Calculated properties

Task: estimate the r²SCAN result for RbNaSnO3 in C2/c, no. 15.
Answer: E_f -1.8 eV atom⁻¹

Q: What does r²SCAN give for LiNbTeO6 in R3, no. 146?
A: The E_f is -2.0 eV atom⁻¹.